Calculated properties

## C14H8Hg2I4S6 in P-1, (001) plane strained biaxially by +0.75%
r²SCAN+D3(BJ) results
conduction-band effective mass: 2.31 m_0

## Ga2 Se2 Te1 in I41md, biaxially strained by +1.5% in the (001) plane, cell otherwise fixed
SOGGA results
conduction-band effective mass: 0.36 m_0

## Lu2 S1 Se2 in Immm, -1% [001] uniaxial strain
r2SCAN results
conduction-band effective mass: 0.38 m_0

## C2H18CdN2O12S2 in P-1
HSE06+D3(BJ) results
conduction-band effective mass: 0.81 m_0

## Ag4 S1 Se3 Te4 Y4 in Pm
r²SCAN+SOC results
remark: doubtful
conduction-band effective mass: 0.63 m_0

## Ba1 Pb1 Te2 in P4/mmm
LDA results
conduction-band effective mass: 0.14 m_0

## F6 Ga1 K2 Li1 in Fm-3m, at a pressure of 10 GPa
vdW-DF3-opt2 results
conduction-band effective mass: 0.74 m_0

## monoclinic Cu2SiS3, biaxially strained by +3% in the (001) plane, cell otherwise fixed
r2SCAN results
conduction-band effective mass: 0.24 m_0

## LiTlO in Pmmn
r2SCAN results
conduction-band effective mass: 0.44 m_0

## KSbF6 in Fm-3m
r²SCAN+SOC results
conduction-band effective mass: 1.07 m_0

## Ag3 Nb1 S3 Se1 in R3m
PBEsol results
conduction-band effective mass: 1.29 m_0

## C7H10NO5P in P-1
optB86b-vdW results
conduction-band effective mass: 2.94 m_0

## C8H26Al2N4 in P-1, biaxially strained by +2% in the (001) plane, cell otherwise fixed
r²SCAN+D3(BJ)-ATM results
conduction-band effective mass: 1.20 m_0

## Ca2 Mn1 O6 Sb1 in C2/m
HSE06 results
remark: not the ground state
conduction-band effective mass: 1.29 m_0

## R-phase BiFeO3, (11-20) plane strained biaxially by +1%
HSE06 results
conduction-band effective mass: 2.24 m_0

## Ca1 N6 in Fddd, (100) plane strained biaxially by -2.4%
LMBJ results
conduction-band effective mass: 1.10 m_0

## Li3CuI4 in Amm2
r2SCAN results
conduction-band effective mass: 0.29 m_0

## Se5 Te3 W4 in Cm, +1.2% [010] uniaxial strain
r²SCAN+D3(BJ) results
remark: doubtful
conduction-band effective mass: 0.58 m_0

## Cd2Al3GaTe8 in C2
r2SCAN results
conduction-band effective mass: 0.50 m_0

## Na4MgSi2Se6 in C2, -3% uniaxial strain along [100]
HSE06 results
remark: doubtful
conduction-band effective mass: 0.71 m_0

## La1 Se2 Tl1 in R-3m
PBEsol results
conduction-band effective mass: 1.02 m_0

## C6H6N2O2Te in P-1, (001) plane strained biaxially by +1%
r²SCAN+D3(BJ) results
conduction-band effective mass: 2.05 m_0

## BaAgCuSe2 in Cmme
r2SCAN results
remark: doubtful
conduction-band effective mass: 0.48 m_0

## Cd1 Na2 S3 Se1 Si1 in P2
PBEsol results
conduction-band effective mass: 0.26 m_0

## Al2 La1 O6 Y1 in Imm2
vdW-DF-cx results
conduction-band effective mass: 0.78 m_0

## P2 S2 Se1 in R-3m
rev-vdW-DF2 results
conduction-band effective mass: 0.13 m_0

## O12 S1 Se4 Ti1 in P-1
LAK results
remark: doubtful
conduction-band effective mass: 1.23 m_0

## C1 O2 in Pbcn, at a pressure of 1.5 GPa
rVV10 results
conduction-band effective mass: 0.73 m_0

## Cs3KPd2H4 in Amm2
vdW-DF3-opt1 results
conduction-band effective mass: 0.38 m_0

## foordite SnNb2O6, -1.2% [100] uniaxial strain
PBEsol results
remark: doubtful
conduction-band effective mass: 1.56 m_0

## Mg1 Pb4 S3 Se2 in I4mm
AM05 results
conduction-band effective mass: 0.24 m_0

## montroydite (HgO) in Pnma
HSE06+D3 results
conduction-band effective mass: 1.32 m_0